{"compound": "tetragonal Sn2Ti2Sc2N (001)", "space_group": "I4/mmm", "system": "7.4 Å film", "method": "HSE06", "D(E) averaged from about 0.2 eV below to about 0.2 eV above E_F [states/eV per atom]": 0.381}
{"compound": "Ca2LaAg2Ge2", "space_group": "R-3m", "method": "PBEsol", "D(E) averaged from about 0.2 eV below to about 0.2 eV above E_F [states/eV per atom]": 0.383, "Voigt–Reuss–Hill shear modulus [GPa]": 35.04, "polycrystalline Young's modulus (Hill) [GPa]": 84.54, "C11 [GPa]": 133.2, "C12 [GPa]": 43.48, "C13 [GPa]": 26.36}
{"compound": "orthorhombic CoNbB2 (010)", "space_group": "Pnma", "system": "6.3 Å film", "method": "r²SCAN", "D(E) averaged from about 0.2 eV below to about 0.2 eV above E_F [states/eV per atom]": 0.547}
{"compound": "orthorhombic TiK2F5", "space_group": "Immm", "method": "N12", "D(E) averaged from about 0.2 eV below to about 0.2 eV above E_F [states/eV per atom]": 0.368, "degree of spin polarisation around E_F [%]": 100, "max. atomic spin moment m_s [Bohr magnetons]": 0.887}
{"compound": "tetragonal PtRh4Ta5 (110)", "space_group": "P4/mmm", "system": "4.0 Å film", "method": "PBEsol", "D(E) averaged from about 0.2 eV below to about 0.2 eV above E_F [states/eV per atom]": 0.976}
{"compound": "TaSeTe", "space_group": "P3m1", "system": "sheet, 4 layers", "method": "rVV10", "D(E) averaged from about 0.2 eV below to about 0.2 eV above E_F [states/eV per atom]": 0.683}
{"compound": "orthorhombic MoTiHf2N2 (010)", "space_group": "Amm2", "system": "3.7 Å film", "method": "HISS", "D(E) averaged from about 0.2 eV below to about 0.2 eV above E_F [states/eV per atom]": 0.402}
{"compound": "tetragonal Ni5Fe4Mn (101)", "space_group": "P4/m", "system": "8.9 Å film", "method": "r2SCAN+rVV10", "D(E) averaged from about 0.2 eV below to about 0.2 eV above E_F [states/eV per atom]": 0.594, "degree of spin polarisation around E_F [%]": -50.52, "max. atomic spin moment m_s [Bohr magnetons]": 3.800}
{"compound": "In3Sb2", "space_group": "P-3m1", "system": "(10-10) surface, 4.2 Å film", "method": "LDA", "remark": "doubtful", "D(E) averaged from about 0.2 eV below to about 0.2 eV above E_F [states/eV per atom]": 0.684}
{"compound": "La3Al2Sn2", "space_group": "Immm", "system": "(100) surface, 6.6 Å film", "method": "PBEsol", "D(E) averaged from about 0.2 eV below to about 0.2 eV above E_F [states/eV per atom]": 1.088}
{"compound": "TaSe3", "space_group": "P21/m", "system": "sheet, 1 layer", "method": "LDA", "D(E) averaged from about 0.2 eV below to about 0.2 eV above E_F [states/eV per atom]": 0.143}
{"compound": "monoclinic Bi2Pd4Ca3", "space_group": "C2/m", "method": "PBEsol", "D(E) averaged from about 0.2 eV below to about 0.2 eV above E_F [states/eV per atom]": 0.353, "Voigt–Reuss–Hill shear modulus [GPa]": 22.98, "polycrystalline Young's modulus (Hill) [GPa]": 61.32, "ν (Hill average)": 0.334, "isotropic aggregate V_P [km/s]": 3.457, "transverse sound velocity v_t of the polycrystalline aggregate [km/s]": 1.725}
{"compound": "AuCu3Sn2Bi2", "space_group": "P3m1", "method": "EV93", "D(E) averaged from about 0.2 eV below to about 0.2 eV above E_F [states/eV per atom]": 0.417}
{"compound": "L12 Ir3V (311)", "system": "6.9 Å film", "method": "HSE06", "D(E) averaged from about 0.2 eV below to about 0.2 eV above E_F [states/eV per atom]": 0.662}
{"compound": "tetragonal CuRu2Sc3 (110)", "space_group": "P4/mmm", "system": "4.5 Å film", "method": "r²SCAN", "D(E) averaged from about 0.2 eV below to about 0.2 eV above E_F [states/eV per atom]": 0.831}
{"compound": "tetragonal Ga5FeRu4 (101)", "space_group": "P4/mmm", "system": "11.7 Å film", "method": "N12", "D(E) averaged from about 0.2 eV below to about 0.2 eV above E_F [states/eV per atom]": 0.854, "degree of spin polarisation around E_F [%]": -7.70, "max. atomic spin moment m_s [Bohr magnetons]": 1.904}